Simulation summary

NbMn2S6, isolated sheet / r²SCAN / electron work function: 5.5 eV
monoclinic TiVCl6 (#12), Cd incorporated on the vanadium sublattice, 1 in 4 / r2SCAN+D3(BJ) / energy of substitution: 1.6 eV
Hf3NbC2Si2 (P3m1) / r2SCAN+rVV10 / density of states N(E) averaged over approximately E_F ± 0.2 eV: 0.445 states/eV per atom
monoclinic Ag3Al7 (#12) / EAM (force field) / average volume per atom: 17 Å³ per atom
tetragonal TiRhPtZn (100) surface (#119), 4.0 Å film / AM05 / electron work function: 4.4 eV
tetragonal Ca4Bi2Sb (#122) / rMS-RPBEl / density of states N(E) averaged over approximately E_F ± 0.4 eV: 0.586 states/eV per atom
tetragonal Pd4Cu3As (#139), neutral As-site vacancy, 32-atom cell / r²SCAN / density of states N(E) averaged over approximately E_F ± 0.4 eV: 0.357 states/eV per atom
orthorhombic BaAu2GeTe4 (#23), Si incorporated on the Ge sublattice, 1 in 4 / HSE / theoretical maximum bandgap in the neighbourhood of the Fermi energy: 0.483 eV / theoretical gap between the highest occupied and lowest unoccupied levels: 0.483 eV
CrCo2Ga Heusler alloy, Mo incorporated on the Cr sublattice, 1 in 8 / GGA-PBEsol / density of states N(E) averaged over approximately E_F ± 0.4 eV: 0.886 states/eV per atom / near-E_F spin polarization: 80.04 % / total spin moment per cell: 24.04 μB / maximum local spin moment: 1.700 μB
trigonal TaGe2 (#153) / optB86b-vdW / density of states N(E) averaged over approximately E_F ± 0.4 eV: 0.321 states/eV per atom
monoclinic Cd2HgZn3Se6 (#8), neutral Hg-on-Cd antisite (site 1 of 2), 36-atom cell, from the pure elements / GGA-PBEsol / formation energy: 0.8 eV
tetragonal MgNiP (100) surface (#129), 5.6 Å film / GGA-PBEsol / density of states N(E) averaged over approximately E_F ± 0.2 eV: 0.632 states/eV per atom
monoclinic Tl2TeCl2Br4 (#12) / WC / harmonic mean of the directional hole effective masses: 2.530 m₀
VNbO4 (I-4m2) / r²SCAN (remark: doubtful: the average over energy may be far from the value at the Fermi level itself, and can even change the other way) / density of states N(E) averaged over approximately E_F ± 0.4 eV: 0.380 states/eV per atom
triclinic Zn12SbAs7O24 (#1) / SevenNet-0+D3(BJ) (machine-learned potential) / shear sound speed (polycrystalline): 1.789 km s⁻¹ / Debye temperature from elastic constants: 238.6 K
hexagonal W2Mo5C7 (#187) / HSE / formation energy per atom: -0.2 eV atom⁻¹